Computed values

non-crystalline In-Ga oxide of metal composition In:Ga = 1:2, In atom (bonded to 6 O; to 5 O without the defect; 3.37 Å from the defect) at an O vacancy (charge +2; the missing O was bonded to 2 Ga; nearest metals Ga at 2.2 Å, Ga at 2.7 Å, Ga at 2.9 Å, In at 3.4 Å and In at 3.5 Å) by HSE06 on r2SCAN geometries (remark: such values missed their lab check, which had only other elements; a learned potential made the glass) → nuclear quadrupole interaction constant C_Q(¹¹⁵In) 236 MHz
non-crystalline In-Ga oxide of metal composition In:Ga = 1:5, In atom (bonded to 6 O; to 5 O without the defect; 3.96 Å from the defect) at interstitial H (charge +1; as a hydroxyl; nearest metals Ga at 2.5 Å, In at 2.6 Å, Ga at 2.6 Å, Ga at 2.7 Å and In at 2.8 Å) by LAK on r2SCAN geometries (remark: such values missed their lab check, which had only other elements; a learned potential made the glass) → nuclear quadrupole interaction constant C_Q(¹¹⁵In) 272 MHz
a-InGaZnO4 (low density, 4.75 g/cc), In atom (bonded to 5 O; to 4 O without the defect; 2.73 Å from the defect) at interstitial H (charge +1; as a hydroxyl; nearest metals Ga at 2.4 Å, Zn at 2.6 Å, In at 2.7 Å, Ga at 3.2 Å and Zn at 3.3 Å) by HSE06 on r2SCAN geometries (remark: such values missed their lab check, which had only other elements; a learned potential made the glass; includes a lasting rearrangement of the glass) → nuclear quadrupole interaction constant C_Q(¹¹⁵In) -332 MHz
amorphous In-Ga oxide (In:Ga = 2:1), In atom (bonded to 6 O; 2.77 Å from the defect) at interstitial H (charge +1; as a hydroxyl; nearest metals In at 2.5 Å, In at 2.6 Å, In at 2.8 Å, Ga at 2.8 Å and In at 3.1 Å) by LAK on r2SCAN geometries (remark: such values missed their lab check, which had only other elements; a learned potential made the glass) → nuclear quadrupole interaction constant C_Q(¹¹⁵In) 37 MHz
amorphous indium gallium zinc oxide with an atomic ratio of In:Ga:Zn = 2:1:1, In atom (bonded to 5 O; to 6 O without the defect; 3.24 Å from the defect) at interstitial H (charge -1; as a hydroxyl; nearest metals Zn at 2.6 Å, In at 2.7 Å, In at 3.0 Å, In at 3.1 Å and In at 3.1 Å) by r2SCAN (remark: such values missed their lab check, which had only other elements; a learned potential made the glass; metals trap two of the electrons, and in HSE06 such forms are almost never as stable as charge +1; includes a lasting rearrangement of the glass) → nuclear quadrupole interaction constant C_Q(¹¹⁵In) 311 MHz, electric field gradient asymmetry parameter 0.26
non-crystalline In-Ga oxide of metal composition In:Ga = 3:1, In atom (bonded to 6 O; 3.88 Å from the defect) at an O vacancy holding one H (charge -1; as H on metal; the missing O was bonded to 4 In; nearest metals In at 2.0 Å, In at 2.3 Å, In at 2.3 Å, In at 2.3 Å and In at 3.6 Å) by r2SCAN (remark: such values missed their lab check, which had only other elements; a learned potential made the glass; it may ionize in a larger cell; metals trap two of the electrons, and in HSE06 such forms are almost never as stable as charge +1; the sign means little, as η is near 1) → nuclear quadrupole interaction constant C_Q(¹¹⁵In) -212 MHz, electric field gradient asymmetry parameter 0.99
amorphous In-Zn oxide (In:Zn = 5:1), In atom (bonded to 5 O; 2.98 Å from the defect) at an O vacancy holding two H (charge 0; as two H on metals; the missing O was bonded to 2 In and 1 Zn; nearest metals Zn at 1.9 Å, In at 2.2 Å, In at 2.4 Å, Zn at 3.2 Å and In at 3.4 Å) by LAK on r2SCAN geometries (remark: such values missed their lab check, which had only other elements; a learned potential made the glass; the structure isn't a minimum in HSE06) → nuclear quadrupole interaction constant C_Q(¹¹⁵In) 266 MHz
non-crystalline In-Zn oxide of metal composition In:Zn = 1:2, In atom (bonded to 5 O; to 6 O without the defect; 2.55 Å from the defect) at an O vacancy (charge +2; the missing O was bonded to 2 In and 2 Zn; nearest metals Zn at 2.2 Å, In at 2.5 Å, In at 2.6 Å, Zn at 2.7 Å and Zn at 3.1 Å) by HSE06 on r2SCAN geometries (remark: such values missed their lab check, which had only other elements; a learned potential made the glass) → nuclear quadrupole interaction constant C_Q(¹¹⁵In) -269 MHz
non-crystalline In-Zn oxide of metal composition In:Zn = 1:1, In atom (bonded to 6 O; 3.60 Å from the defect) at an O vacancy holding one H (charge +1; as H on metal; the missing O was bonded to 3 In and 1 Zn; nearest metals Zn at 1.8 Å, In at 2.2 Å, In at 2.3 Å, In at 2.8 Å and In at 2.9 Å) by r2SCAN (remark: such values missed their lab check, which had only other elements; a learned potential made the glass) → nuclear quadrupole interaction constant C_Q(¹¹⁵In) 231 MHz, electric field gradient asymmetry parameter 0.27
amorphous In-Ga oxide (In:Ga = 1:1), In atom (bonded to 6 O at 2.07 to 2.48 Å), defect-free, quenched sample 5 by r2SCAN (remark: such values missed their lab check, which had only other elements; a learned potential made the glass) → nuclear quadrupole interaction constant C_Q(¹¹⁵In) 160 MHz, electric field gradient asymmetry parameter 0.38
amorphous indium gallium zinc oxide with an atomic ratio of In:Ga:Zn = 10:1:1, In atom (bonded to 5 O at 2.05 to 2.22 Å), quenched structure 5, no defects by r2SCAN (remark: such values missed their lab check, which had only other elements; a learned potential made the glass) → nuclear quadrupole interaction constant C_Q(¹¹⁵In) 139 MHz, electric field gradient asymmetry parameter 0.40
amorphous In-Ga-Zn oxide (In:Ga:Zn = 3:2:1), In atom (bonded to 5 O at 2.06 to 2.17 Å), defect-free, quenched sample 3 by HSE06 on r2SCAN geometries (remark: such values missed their lab check, which had only other elements; a learned potential made the glass) → nuclear quadrupole interaction constant C_Q(¹¹⁵In) 158 MHz